At the PET-OMat-S (machine-learned potential) level, Ta2ZnSn (Pmmm) (remark: without LO-TO splitting) shows a highest-frequency Γ mode without LO–TO splitting of 196 cm⁻¹.

According to PBE, L10 NiCu (P4/mmm, no. 123) (remark: without LO-TO splitting) has a highest-frequency Γ mode without LO–TO splitting of 270 cm⁻¹.

According to PBE, beta-NiZn (Pm3̄m, no. 221) (remark: without LO-TO splitting) has a highest-frequency Γ mode without LO–TO splitting of 236 cm⁻¹.

According to PBEsol, rhombohedral In₂GaAlO₆ (R3, no. 146) (remark: without LO-TO splitting) has a highest-frequency Γ mode without LO–TO splitting of 645 cm⁻¹.

According to MACE-MPA-0 (machine-learned potential), InSnTe2 (P4/mmm) (+1% biaxial strain in the (001) plane) (remark: without LO-TO splitting) has a highest-frequency Γ mode without LO–TO splitting of 82 cm⁻¹.

At the LDA level, CsCl-type PdLi (remark: without LO-TO splitting) shows a highest-frequency Γ mode without LO–TO splitting of 407 cm⁻¹.

At the EAM (force field) level, CoCu (P63/mmc) (remark: without LO-TO splitting) shows a highest-frequency Γ mode without LO–TO splitting of 305 cm⁻¹.

At the MACE-MPA-0 (machine-learned potential) level, cubic RhAl₂ (Fm3̄m, no. 225) (remark: without LO-TO splitting) shows a highest-frequency Γ mode without LO–TO splitting of 298 cm⁻¹.

At the PBEsol level, tetragonal InGaTe₂ (I4/mcm, no. 140) (remark: without LO-TO splitting) shows a highest-frequency Γ mode without LO–TO splitting of 219 cm⁻¹.

According to PET-MAD-S 1.6 (machine-learned potential), a two-dimensional (2D) nanosheet of ZrS₂ (uniaxial strain εxx = +0.75%, x ∥ shortest lattice vector) (remark: without LO-TO splitting) has a highest-frequency Γ mode without LO–TO splitting of 336 cm⁻¹.

According to MACE-MPA-0 (machine-learned potential), Fe2CoPt (Cmmm) (remark: without LO-TO splitting) has a highest-frequency Γ mode without LO–TO splitting of 256 cm⁻¹.

At the PET-MAD-S 1.6 (machine-learned potential) level, trigonal InBP₂ (P3m1, no. 156) (remark: without LO-TO splitting) shows a highest-frequency Γ mode without LO–TO splitting of 706 cm⁻¹.

At the PBEsol level, berlinite (AlPO₄) (P3₂21, no. 154) (remark: without LO-TO splitting) shows a highest-frequency Γ mode without LO–TO splitting of 1199 cm⁻¹.

According to PBEsol, chalcopyrite MgSiAs₂ (remark: without LO-TO splitting) has a highest-frequency Γ mode without LO–TO splitting of 389 cm⁻¹.

According to PET-OMat-S (machine-learned potential), BaSc2Zr (P-6m2) (remark: without LO-TO splitting) has a highest-frequency Γ mode without LO–TO splitting of 190 cm⁻¹.

According to PET-MAD-S 1.6 (machine-learned potential), trigonal GaAlAsSb (P3m1, no. 156) (remark: without LO-TO splitting) has a highest-frequency Γ mode without LO–TO splitting of 356 cm⁻¹.